We ran GGA-PBEsol on the band of the symmetric As-Cl stretch of Cl bonded to As (one mode per cell) at the reacting site after the step AsCl3(g) → AsCl2* + Cl* (at the two atoms of one dimer (bare Si and bare Si)) on (001) face of silicon (2×1 structure, rest of the surface covered with Cl) (A_cell = 2.4 nm²) (remark: not checked against measurements; the product may have lower forms) and found that its infrared intensity per cell for polarization perpendicular to the surface is 13 km/mol.

When the band of the skeletal bend at Mo bonded to three N and O (mixed with the skeletal bend at C bonded to three C and N; Mo-N stretch of N bonded to C and Mo; the higher in wavenumber of 2 such; one mode per cell) at the reacting site after the step O-H* + Mo(NtBu)2(NMe2)2 → O-Mo(NtBu)2(NMe2)* + HNMe2 on Q³ α-cristobalite SiO2(101) surface (4.9 SiOH nm⁻²) (A_cell = 1.6 nm²) is calculated with GGA-PBEsol (remark: not checked against measurements; the product may have lower forms; rough, from few k-points), the infrared intensity per cell, sum of the two in-plane polarizations is 64 km/mol.

When the band of the O-H stretch of hydrogen-bonded OH bonded to two Al and Hf (2 modes per cell) at the reacting site after the step O-H* + HfCl4 → O-HfCl3* + HCl on hydroxylated α-Al2O3(0001) (15.3 bridging OH/nm²) (A_cell = 1.4 nm²) is calculated with GGA-PBEsol (remark: not checked against measurements; the product may have lower forms), the infrared intensity per cell for polarization perpendicular to the surface is 11 km/mol.

We ran r2SCAN+rVV10 on the band of the O-H stretch of hydrogen-bonded OH bonded to two Hf (4 modes per cell) on aminated monoclinic HfO2(001), with 3.8 bridging NH2 and 3.8 bridging OH per nm² (A_cell = 1.1 nm²) (remark: not checked against measurements) and found that its infrared intensity per cell for polarization perpendicular to the surface is 6.1 km/mol.